Simulation summary

BEEF-vdW predicts that the (110) Heusler NbCo2Ga surface (8.3 Å slab) (remark: doubtful) has a work function φ of 4.59 eV.
HSE gives tetragonal In4 Rh1 Sc5 in #123 a calculated band gap of 0.00 eV.
DFT-LDA gives a neutral oxygen interstitial defect (O_i) in tetragonal Ca1 In1 Mg1 in #139 (supercell size: 30 atoms, reference: pure elements) (remark: doubtful: it includes the strain energy of another functional's geometry) an E_f of -4.50 eV.
r²SCAN+D3(BJ) gives monoclinic Mo3 Nb1 S2 Se6 in #8 a cell length a of 26.07 angstrom, a unit cell dimension b of 3.313 angstrom and a length of lattice vector c of 5.734 angstrom.
PET-OMat-S (machine-learned potential) predicts that CrCo2 in Cmcm has a volume per atom of 10.6 Å^3/atom.
MACE-MPA-0 (machine-learned potential) predicts that the (100) tetragonal ordered Sn0.8Ge0.2Se surface in #79 (13.9 Å slab) has a specific surface energy of 0.16 J m-2.
GGA-PBEsol gives rhombohedral Se6 Tl2 Zn3 in #146 a volume per atom of 25.3 Å^3/atom.
HSE gives Mn substituting for Ti (site 1 of 2) in Ti3Pt2PdZn2Al in Amm2 (16.7% Mn) (remark: doubtful: the cells may be in different spin or electronic states, so their differences needn't come from the stated change) an electronic density of states near the Fermi level (within about 0.4 eV) of 0.348 states/eV per atom.